1. MgCa₂TeO₆ in P1̄: r2SCAN net spin moment 0.00 μB/atom
2. Ni2ZrAl in Fm-3m: r2SCAN net spin moment 0.00 μB/atom
3. layered caesium antimony iodide: r2SCAN+rVV10 net spin moment 0.00 μB/atom
4. lanthanum lutetium oxide (LaLuO₃) in R3c: r2SCAN net spin moment 0.00 μB/atom